SrNb2O4 (space group Pbcm, orthorhombic)
functional: r²SCANh
theoretical E_gap: 1.86 eV

Lu7TiTa8O32 (space group C2, monoclinic)
functional: r²SCANh
theoretical E_gap: 2.27 eV

Li2Cd2O3 (space group C2/m, monoclinic)
functional: HSE06
theoretical E_gap: 1.64 eV

In5Bi (space group R32)
functional: r2SCAN
theoretical E_gap: 0.00 eV

LiBiO3 (space group Pccn, orthorhombic)
functional: HSE06
theoretical E_gap: 1.60 eV
experimental value: optical gap 1.8 eV (diffuse reflectance)

ordered ZnTe0.25Se0.75 (space group R3m, rhombohedral)
functional: G0W0 with spin-orbit coupling
theoretical E_gap: 1.55 eV

Mg4VO5 (space group I4/m)
functional: HSE06
theoretical E_gap: 3.25 eV

Tl3TaSe2S2 (space group P-421m, tetragonal)
functional: HSE06
theoretical E_gap: 2.99 eV